Calculated properties

| Crystal | Space group | Case | Functional | Remark | Calculated band gap [eV] | measured |
|---|---|---|---|---|---|---|
| MgSiS3 | R-3 | - | HSE06+D3 | - | 2.58 | - |
| tetragonal AlGaBeTe4 | I-4, no. 82 | ε_biax = +1.6% in the (001) plane, all other strains zero | evGW0@r2SCAN | - | 2.22 | - |
| alpha-gallia | - | - | r2SCANh | - | 4.59 | band gap 5.1 eV (α, corundum) |
| trigonal Nb2SrBa3O9 | P-3m1, no. 164 | uniaxially strained by +3% along [11-20] | DFT-PBEsol | - | 2.94 | - |
| orthorhombic Pd4Ca2SiGeAs2 | Amm2, no. 38 | - | HISS | - | 0.00 | - |
| rhombohedral Ti2SbS | R3m, no. 160 | - | PBEsol+DMFT | - | 0.00 | - |
| monoclinic CdCa4SrSe6 | C2/m, no. 12 | -2.4% (010) biaxial strain | DFT-HSE06 | - | 2.93 | - |
| tetragonal Cu2Au3V | P4/mmm, no. 123 | - | WC | not the ground state; doubtful | 0.00 | - |
| orthorhombic Cu2SrO3 | Cmmm, no. 65 | - | HSE12s | - | 0.00 | - |
| stannite HgCu2SiTe4 | I-42m, no. 121 | +1.6% uniaxial deformation along [100], cell otherwise fixed | DFT-r2SCAN | - | 0.24 | - |
| cubic cadmium(II) selenide | F-43m, no. 216 | - | TASK | - | 1.93 | band gap 1.7 eV (sphalerite, 300 K, direct) |
| rhombohedral CsAuF6 (cesium hexafluoroaurate(V)) | R-3, no. 148 | -2% (10-10) biaxial strain | SOGGA11-X | - | 7.05 | - |
| trigonal PSCl | P3m1, no. 156 | - | HSEsol | - | 1.63 | - |
| tetragonal NbRb2SeBr4Cl | I4mm, no. 107 | - | PBEsol+SOC | - | 1.09 | - |
| orthorhombic SbO2At | Cmcm, no. 63 | -1% (001) biaxial strain | optB88-vdW | doubtful: it relaxed to a cell whose proportions differ from the given one's by over 8% | 0.00 | - |
| VPd7 | Fm-3m | - | HISS | - | 0.00 | - |